Within DFT (r2SCAN), Al2InSc2 (space group P4/mbm) is found to have a colour parameter L* of 78, a redness (a*) of 2, a b* of -2 and a metric chroma C*ab of 3. GaPd5Sc6 (space group Cmmm) was studied in DFT (r2SCAN), where its colour parameter L* equals 69, its redness (a*) equals 9, its b* equals 19 and its metric chroma C*ab equals 20.